DFT results

According to DFT (r2SCAN), the point defect In_Sn in hexagonal Mn3Sn (1 in 6) (remark: doubtful: the cell may not be fully relaxed) has a substitutional energy of 0.62 eV.
According to r2SCAN+rVV10+SOC, the point defect Sb_Zr in ZrTiTe4 (P2/m) (1 in 4) (remark: doubtful: it includes the strain energy of another functional's geometry) has a substitutional energy of 3.14 eV.
At the hybrid DFT (HSE06) level, the point defect Ba_La in Ca2LaAl9 (R-3m) (1 in 4) shows a substitutional energy of 1.13 eV.
At the vdW-DF-cx level, Sb substituting for Te (site 2 of 4) in HgZn5Te6 (R3) (1 in 12) (remark: doubtful: it includes the strain energy of another functional's geometry) shows a substitutional energy of 1.31 eV.
At the DFT (r2SCAN) level, O substituting for F (1-fold site) in CsSbF4 (C2) (1 in 16) shows a substitutional energy of 2.52 eV.
According to r2SCAN+SOC, Hf substituting for Ti in B19 TiPd (Pmma) (1 in 16) (remark: doubtful: it includes the strain energy of another functional's geometry) has a substitutional energy of -0.13 eV.
According to hybrid DFT (HSE06), the point defect Ta_Mo (site 2 of 2) in TiMoC (R3m) (1 in 8) has a substitutional energy of -0.44 eV.
At the r2SCAN+SOC level, the point defect Ir_Pd (10-fold site) in Ti3Co2Pd2As4 (Pm) (1 in 6) (remark: doubtful: it includes the strain energy of another functional's geometry) shows a substitutional energy of 0.51 eV.
According to PET-OMat-S (machine-learned potential), the point defect Al_Ge (4-fold site) in Ca2Ir4CuGe3 (C222) (1 in 9) has a substitutional energy of -0.36 eV.
At the DFT (r2SCAN) level, W substituting for Mo in MoPt2Si3 (Pmc21) (1 in 4) shows a substitutional energy of 0.55 eV.
At the hybrid DFT (HSE06) level, the point defect P_N (4-fold site) in Li4Ca3Si2N6 (C2/m) (1 in 12) (remark: doubtful: it includes the strain energy of another functional's geometry) shows a substitutional energy of 1.67 eV.
At the vdW-DF-C09 level, the point defect Co_Bi in GeBi2Te4 (R-3m) (1 in 8) (remark: doubtful: it includes the strain energy of another functional's geometry) shows a substitutional energy of 2.08 eV.
According to DFT (r2SCAN), the point defect Zn_Cu in Hf2CuAs4 (P-4m2) (1 in 4) (remark: doubtful) has a substitutional energy of 0.22 eV.
According to SevenNet-l3i5 (machine-learned potential), the point defect Cu_Ti (15-fold site) in hexagonal Ti5Si3 (1 in 20) has a substitutional energy of 1.77 eV.
At the r2SCAN+rVV10 level, the point defect Ga_In in rock salt InN (1 in 16) shows a substitutional energy of 0.04 eV.
According to SevenNet-l3i5 (machine-learned potential), the point defect As_Sb (site 3 of 4) in HgGa4Sb4Te (R3m) (1 in 16) has a substitutional energy of -0.24 eV.
At the PET-OMAD-S (machine-learned potential) level, the point defect In_Au in Hf2AuN (P63/mmc) (1 in 8) shows a substitutional energy of 0.35 eV.
According to DFT (r2SCAN), the point defect Ga_In (site 3 of 5) in In5Al2P7 (P1) (1 in 10) has a substitutional energy of -0.24 eV.
According to r2SCAN-L, Pt substituting for Al (next to 6 Al and 8 Ru) in Ru2Al3 (I4/mmm) (1 in 15) (remark: doubtful: it includes the strain energy of another functional's geometry) has a substitutional energy of 1.62 eV.
According to r2SCAN+rVV10+SOC, Sb substituting for Bi in CsLiTlBi (R3m) (1 in 8) (remark: doubtful: it includes the strain energy of another functional's geometry) has a substitutional energy of -0.21 eV.
According to AM05, the point defect Cd_Nb (3-fold site) in hexagonal perovskite Ba5Nb4O15 (1 in 4) (remark: doubtful: it includes the strain energy of another functional's geometry) has a substitutional energy of 11.09 eV.
At the DFT-PBEsol level, the point defect Sb_C in Sc4C3 (I-43d) (1 in 12) shows a substitutional energy of 2.23 eV.
According to BEEF-vdW, the point defect Ni_Rh in Fe5RhPt2 (I4/mmm) (1 in 4) (remark: doubtful: it includes the strain energy of another functional's geometry) has a substitutional energy of -0.17 eV.
At the PET-OMat-S (machine-learned potential) level, Mn substituting for Ni (4-fold site) in CuCo3Ni2S8 (R3m) (1 in 4) shows a substitutional energy of -0.11 eV.